compound & space group & method & result \\
\hline
Al$_{3}$YCl$_{12}$ & P3$_{1}$12 & r2SCAN+rVV10 & mean atoms-in-molecules (AIM) basin volume for Y 13.9 Å^3; mean atoms-in-molecules (AIM) basin volume for Al 4.6 Å^3; mean atoms-in-molecules (AIM) basin volume for Cl 33.7 Å^3 \\
TiY$_{2}$SrN$_{4}$ & Cmcm & r²SCAN & mean atoms-in-molecules (AIM) basin volume for Sr 18.0 Å^3; mean atoms-in-molecules (AIM) basin volume for Y 13.3 Å^3; mean atoms-in-molecules (AIM) basin volume for Ti 8.4 Å^3; mean atoms-in-molecules (AIM) basin volume for N 17.4 Å^3 \\
BaYB12 & Fm-3m & r²SCAN & mean atoms-in-molecules (AIM) basin volume for Ba 20.9 Å^3; mean atoms-in-molecules (AIM) basin volume for Y 15.8 Å^3; mean atoms-in-molecules (AIM) basin volume for B 9.1 Å^3 \\
BaAu2Al & Pnma & r²SCAN & mean atoms-in-molecules (AIM) basin volume for Ba 26.5 Å^3; mean atoms-in-molecules (AIM) basin volume for Au 32.2 Å^3; mean atoms-in-molecules (AIM) basin volume for Al 9.0 Å^3 \\
NiHf$_{4}$C$_{2}$ & Cmcm & r²SCAN & mean atoms-in-molecules (AIM) basin volume for Hf 13.9 Å^3; mean atoms-in-molecules (AIM) basin volume for Ni 21.4 Å^3; mean atoms-in-molecules (AIM) basin volume for C 14.3 Å^3 \\
Ni$_{8}$Y$_{2}$P & Amm2 & r²SCAN & mean atoms-in-molecules (AIM) basin volume for Y 14.0 Å^3; mean atoms-in-molecules (AIM) basin volume for Ni 13.2 Å^3; mean atoms-in-molecules (AIM) basin volume for P 15.7 Å^3 \\
Remeika phase Sn$_{13}$Co$_{4}$Tb$_{3}$ & - & r²SCAN & mean atoms-in-molecules (AIM) basin volume for Tb 18.1 Å^3; mean atoms-in-molecules (AIM) basin volume for Co 15.2 Å^3; mean atoms-in-molecules (AIM) basin volume for Sn 24.0 Å^3 \\
Ag$_{5}$GeTe$_{6}$ & C2/m & r2SCAN+rVV10 & mean atoms-in-molecules (AIM) basin volume for Ag 19.6 Å^3; mean atoms-in-molecules (AIM) basin volume for Ge 18.2 Å^3; mean atoms-in-molecules (AIM) basin volume for Te 29.6 Å^3 \\
CsNaAu & I4/mmm & r²SCAN & mean atoms-in-molecules (AIM) basin volume for Cs 46.5 Å^3; mean atoms-in-molecules (AIM) basin volume for Na 13.5 Å^3; mean atoms-in-molecules (AIM) basin volume for Au 53.9 Å^3 \\
In$_{3}$AgCu$_{2}$Mg$_{3}$ & P-62m & r²SCAN & mean atoms-in-molecules (AIM) basin volume for Mg 6.5 Å^3; mean atoms-in-molecules (AIM) basin volume for Cu 20.4 Å^3; mean atoms-in-molecules (AIM) basin volume for Ag 29.5 Å^3; mean atoms-in-molecules (AIM) basin volume for In 26.6 Å^3 \\
Nb5W4Al & P4/mmm & r²SCAN & mean atoms-in-molecules (AIM) basin volume for Nb 15.1 Å^3; mean atoms-in-molecules (AIM) basin volume for W 19.7 Å^3; mean atoms-in-molecules (AIM) basin volume for Al 14.2 Å^3 \\
Pd2Bi2Te & Cmc21 & r²SCAN & mean atoms-in-molecules (AIM) basin volume for Pd 19.0 Å^3; mean atoms-in-molecules (AIM) basin volume for Bi 26.3 Å^3; mean atoms-in-molecules (AIM) basin volume for Te 28.6 Å^3 \\
Fr3Cu3Ta2S8 & C2 & r2SCAN+rVV10 & mean atoms-in-molecules (AIM) basin volume for Fr 41.4 Å^3; mean atoms-in-molecules (AIM) basin volume for Cu 13.9 Å^3; mean atoms-in-molecules (AIM) basin volume for Ta 13.9 Å^3; mean atoms-in-molecules (AIM) basin volume for S 31.1 Å^3 \\
In$_{2}$Ag$_{2}$La & I4/mmm & r²SCAN & mean atoms-in-molecules (AIM) basin volume for La 25.1 Å^3; mean atoms-in-molecules (AIM) basin volume for Ag 24.5 Å^3; mean atoms-in-molecules (AIM) basin volume for In 24.0 Å^3 \\
Ir$_{2}$La$_{3}$Si$_{2}$ & Cmcm & r²SCAN & mean atoms-in-molecules (AIM) basin volume for La 22.4 Å^3; mean atoms-in-molecules (AIM) basin volume for Ir 27.3 Å^3; mean atoms-in-molecules (AIM) basin volume for Si 17.4 Å^3 \\
ZnAuAg & P-6m2 & r²SCAN & mean atoms-in-molecules (AIM) basin volume for Ag 16.6 Å^3; mean atoms-in-molecules (AIM) basin volume for Au 19.8 Å^3; mean atoms-in-molecules (AIM) basin volume for Zn 13.1 Å^3 \\